First-principles data

Crystal & Symmetry & Method & Calculated band gap [eV] \\
\hline
MgCd$_{3}$Te$_{4}$ & Amm2 & DD-RSH-CAM & 1.97 \\